Computed values

According to r2SCAN meta-GGA, Al on Si's site with added H near the interface of nitrided SiO2 on the polar faces of 4H-SiC (5.8 Å into 4H-SiC from interface 1, Si face (0001) of 4H-SiC against nitrided SiO₂) (remark: one site in one model; one charge is only metastable; the same calculation in HSE06 missed its lab check) has an E(+1/0) − E_V in terms of the 4H-SiC valence band edge of -0.16 eV and an E(0/-1) − E_V in terms of the 4H-SiC valence band edge of 3.00 eV.